Calculations on the recoil ejection of CuCl from the surface of Cu(100), with half a layer of Cl in fourfold hollows (c(2×2)) (CuCl incl. shared ligands, outward surface-normal recoil of 6.222 eV (one trajectory), 8 Cu-Cu, 1 Cu-Cl, 3 Cl-Cu surface bonds, Cu 1.66 Å below the top atom, 1.01 nm² cell, 0 K) with r²SCAN molecular dynamics yield a kinetic energy of the CuCl along the normal (at 15.7 fs) of 5.48 eV, a kinetic energy of the CuCl along the normal (at 32.33 fs) of 4.32 eV, a kinetic energy of the CuCl along the normal (at 49.31 fs) of 3.72 eV, a kinetic energy of the CuCl along the normal (at 70.59 fs) of 3.29 eV, a kinetic energy of the CuCl along the normal (at 88.41 fs) of 2.92 eV and a kinetic energy of the CuCl along the normal (at 111.53 fs) of 2.44 eV.